An O atom (bonded to 2 Ga and 1 Zn; 3.29 Å from the defect) at an O vacancy holding one H (charge -1; as H on metal; the missing O was bonded to 1 Ga and 2 Zn; nearest metals Zn at 1.9 Å, Ga at 2.0 Å, Zn at 2.1 Å, Ga at 2.6 Å and Zn at 2.9 Å) in glassy InGaZnO4 was studied in r2SCAN (remark: not checked against measurements; a learned potential made the glass; metals trap two of the electrons, and in HSE06 such forms are almost never as stable as charge +1; includes a lasting rearrangement of the glass; without the cell's charged background, about 0.2 eV higher per unit of positive charge; with the core hole its sign may differ), where its initial-state O 1s core-level shift (CLS) from the mean O binding energy in the defect-free film equals -0.04 eV and its initial-state O 1s core-level binding energy shift relative to the same atom in the defect-free structure equals -0.14 eV.